Formula, Symmetry, Case, Functional, Work function Φ [eV]
TaZn3, P63/mmc, "(0001) surface, 11.1 Å film", DFT-HSE06, 4.2